Pd4AuSn (C2/m)
functional: r2SCAN
nearest-neighbour Pd–Pd distance: 2.79 Å
Pd–Sn nearest-neighbor distance: 2.79 Å
Pd–Au nearest-neighbor distance: 2.82 Å

YMg4Ir (Pmma)
functional: r2SCAN
Mg–Ir nearest-neighbor distance: 2.64 Å
Y–Ir nearest-neighbor distance: 2.75 Å

Ca2Au4InGa3 (P-4m2)
functional: r2SCAN
Au–Ga nearest-neighbor distance: 2.49 Å
Au–In nearest-neighbor distance: 2.73 Å
Ca–Au nearest-neighbor distance: 3.33 Å

Sc3Ga3Al2 (Cmcm)
functional: r2SCAN
Ga–Al nearest-neighbor distance: 2.51 Å
Sc–Ga nearest-neighbor distance: 2.85 Å

C16H26Co2O4P2 (P-1)
functional: r2SCAN+rVV10
H–C nearest-neighbor distance: 1.08 Å
C–O nearest-neighbor distance: 1.16 Å
nearest-neighbour C–C distance: 1.42 Å
Co–C nearest-neighbor distance: 1.73 Å
C–P nearest-neighbor distance: 1.82 Å

Ba2Ag3ZnSb4 (P-4m2)
functional: r2SCAN+rVV10
Ag–Sb nearest-neighbor distance: 2.73 Å
Zn–Sb nearest-neighbor distance: 2.83 Å
Ba–Sb nearest-neighbor distance: 3.67 Å

La4N2Te3 (C2/m)
functional: r2SCAN+rVV10
La–N nearest-neighbor distance: 2.20 Å
La–Te nearest-neighbor distance: 3.19 Å

SrMg3Si2 (C2/m)
functional: r2SCAN
Mg–Si nearest-neighbor distance: 2.63 Å
Sr–Si nearest-neighbor distance: 3.33 Å

Rb3Nd2SmO6 (C2/m)
functional: r2SCAN
Sm–O nearest-neighbor distance: 2.38 Å
Nd–O nearest-neighbor distance: 2.42 Å
Rb–O nearest-neighbor distance: 2.94 Å

Ni3PdCu (C2/m)
functional: r2SCAN
nearest-neighbour Cu–Cu distance: 2.43 Å
nearest-neighbour Ni–Ni distance: 2.43 Å
Ni–Pd nearest-neighbor distance: 2.52 Å

La6PdSe5 (C2/m)
functional: r2SCAN+rVV10
La–Pd nearest-neighbor distance: 3.00 Å
La–Se nearest-neighbor distance: 3.04 Å

Ca2YBiO6 (R-3)
functional: r2SCAN
Bi–O nearest-neighbor distance: 2.10 Å
Y–O nearest-neighbor distance: 2.25 Å
Ca–O nearest-neighbor distance: 2.31 Å

Ni3AuO (Pm-3m)
functional: r2SCAN
Ni–O nearest-neighbor distance: 1.93 Å
Ni–Au nearest-neighbor distance: 2.73 Å

SrPdScSe3 (Cmcm)
functional: r2SCAN
Pd–Se nearest-neighbor distance: 2.48 Å
Sc–Se nearest-neighbor distance: 2.78 Å
Sr–Se nearest-neighbor distance: 3.14 Å

TlAsTeO6 (P312)
functional: r2SCAN
As–O nearest-neighbor distance: 1.85 Å
Te–O nearest-neighbor distance: 1.94 Å
Tl–O nearest-neighbor distance: 2.86 Å

YAuTe2 (Imm2)
functional: r2SCAN+rVV10
Au–Te nearest-neighbor distance: 2.84 Å
Y–Te nearest-neighbor distance: 3.09 Å

Y3Mg3IrCuAu (P-6)
functional: r2SCAN
Mg–Cu nearest-neighbor distance: 2.69 Å
Mg–Au nearest-neighbor distance: 2.90 Å
Mg–Ir nearest-neighbor distance: 2.91 Å
Y–Ir nearest-neighbor distance: 2.91 Å

BaCa2RuO5 (Immm)
functional: r2SCAN
Ru–O nearest-neighbor distance: 1.94 Å
Ca–O nearest-neighbor distance: 2.30 Å
Ba–O nearest-neighbor distance: 2.88 Å

Ba8Bi5Se (I-4)
functional: r2SCAN+rVV10
Ba–Se nearest-neighbor distance: 3.40 Å
Ba–Bi nearest-neighbor distance: 3.50 Å

C11H8F7N2O3PS (Pc)
functional: r2SCAN+rVV10
C–H nearest-neighbor distance: 1.08 Å
C–F nearest-neighbor distance: 1.33 Å
C–N nearest-neighbor distance: 1.34 Å
O–S nearest-neighbor distance: 1.45 Å
P–F nearest-neighbor distance: 1.59 Å

Ba2Sc2Ge2O (I4/mmm)
functional: r2SCAN+rVV10
Sc–O nearest-neighbor distance: 2.22 Å
Sc–Ge nearest-neighbor distance: 2.91 Å
Ba–O nearest-neighbor distance: 2.95 Å

VNi3Ga2 (P4/mmm)
functional: r2SCAN
Ni–Ga nearest-neighbor distance: 2.47 Å
V–Ni nearest-neighbor distance: 2.55 Å

Fe3Rh2 (C2/m)
functional: r2SCAN
nearest-neighbour Fe–Fe distance: 2.53 Å
Fe–Rh nearest-neighbor distance: 2.54 Å

Sc3TiGa4 (Pmma)
functional: r2SCAN
Sc–Ga nearest-neighbor distance: 2.84 Å
Ti–Ga nearest-neighbor distance: 2.86 Å

La4OsPtBr2 (P2/m)
functional: r2SCAN+rVV10
La–Os nearest-neighbor distance: 2.80 Å
La–Pt nearest-neighbor distance: 2.91 Å
La–Br nearest-neighbor distance: 3.31 Å

RbGaSnF6 (P3)
functional: r2SCAN
Ga–F nearest-neighbor distance: 1.85 Å
Sn–F nearest-neighbor distance: 2.24 Å
Rb–F nearest-neighbor distance: 2.79 Å

NiZnGa4 (I4/mcm)
functional: r2SCAN
Ni–Zn nearest-neighbor distance: 2.44 Å
Ni–Ga nearest-neighbor distance: 2.55 Å

Ba2Ca3Al5Sn (P-6m2)
functional: r2SCAN
nearest-neighbour Al–Al distance: 2.69 Å
Ca–Al nearest-neighbor distance: 3.32 Å
Ca–Sn nearest-neighbor distance: 3.32 Å
Ba–Al nearest-neighbor distance: 3.55 Å

Sr2TiIrO6 (Fm-3m)
functional: r2SCAN
Ti–O nearest-neighbor distance: 1.94 Å
Ir–O nearest-neighbor distance: 1.98 Å
Sr–O nearest-neighbor distance: 2.77 Å

FrWCl6 (C2/c)
functional: r2SCAN+U+rVV10
W–Cl nearest-neighbor distance: 2.33 Å
Fr–Cl nearest-neighbor distance: 3.58 Å

Cs2SnTe2Se (C2/m)
functional: r2SCAN+rVV10
Sn–Se nearest-neighbor distance: 2.63 Å
Sn–Te nearest-neighbor distance: 2.68 Å
Cs–Te nearest-neighbor distance: 3.68 Å

CoRh3Pt2 (C2/m)
functional: r2SCAN
Co–Pt nearest-neighbor distance: 2.65 Å
Rh–Pt nearest-neighbor distance: 2.65 Å
Co–Rh nearest-neighbor distance: 2.66 Å